Calculated properties

formula	symmetry	case	theory	lowest optical phonon at the zone centre (negative if imaginary) [cm⁻¹]
GeSiC2	R3m	-	DFT-r2SCAN	175.7
SnP₃ (tin triphosphide)	#166	uniaxial strain ∥ [0001]: +3%	DFT-PBE	72.35
SnScY	#139	-	DFT-PBE	74.79
ordered AlAs₀.₅Sb₀.₅	#160	uniaxial strain ∥ [112̄0]: +3%	SevenNet-0 (machine-learned potential)	67.63
wurtzite indium phosphide	#186	external pressure of 0.5 GPa	DFT-PBE	53.44
Al3InP4	P-43m	-1% uniaxial strain along [001]	PBE+D3(BJ)	89.48
MnMoB₈	#10	-	SevenNet-l3i5 (machine-learned potential)	132.3
GaIn₃Se₂S₂	#156	-2% isotropic strain within the (0001) plane	PBE+D3(BJ)	19.15
HfSiC₂	#160	external pressure of 6 GPa	DFT-PBE	123.2
EuCO₃ (europium(II) carbonate)	#160	-	DFT-PBE	63.25
wurtzite CdS	P63mc	-2.4% biaxial strain in the (0001) plane, other dimensions held	Stillinger-Weber (force field)	98.28
Ba3Sc2O6	I4/mmm	-	DFT-PBEsol	67.57